Simulation summary

- gas-phase dissociation BCl2(NEtMe) → BCl(NEtMe) + Cl: ωB97M-V//ωB97X-D3(BJ) (remark: not checked against measurements) bond strength (BDE, 0 K) 5.26 eV
- vapor-phase elimination of atomic H from HCOCl to give ClCO: r²SCAN-D4//ωB97X-D3(BJ) (remark: not checked against measurements) bond strength (BDE, 0 K) 3.73 eV